Computed values

Task: estimate the HSE result for a (10-10)-oriented Hf$_2$InPd$_3$ surface (P-3m1, #164) (8.0 Å thin film).
Answer: electronic density of states near the Fermi level (within about 0.2 eV) 0.523 states/eV per atom

Q: What does GGA-PBEsol give for the (100) surface of Ti5MoCu2 (I4/mmm) (8.9 Å film)?
A: The electronic density of states near the Fermi level (within about 0.2 eV) is 1.410 states/eV per atom.